In₂AsP system
functional: golden rule with model ε(q) on k·p from HSE with spin-orbit coupling, exact exchange interpolated by composition
log10 of the direct electron Auger coefficient Cn: -29.85 cm⁶/s